Simulation summary

[HSE06] CsCl-type LiPd [Pm-3m]: density of electronic states g(E) within roughly 0.2 eV on either side of the Fermi level = 0.164 states/eV per atom, mean carrier speed at the Fermi energy = 13.85 10⁵ m/s
[HSE06] NbMoVCrC2 [P4mm]: volume per atom = 11.3 Å³/atom
[PET-MAD-S 1.6+D3(BJ) (machine-learned potential)] CuAu-ordered CuAlSe2 [P-4m2], +1.6% uniaxial strain along [110], other dimensions held (remark: without LO-TO splitting): highest Γ-point phonon frequency = 384 cm-1
[HSE06] PtCdAgZn [P4mm] (remark: doubtful: it relaxed to a cell whose proportions differ from the given one's by over 8%): enthalpy of formation = -0.23 eV atom⁻¹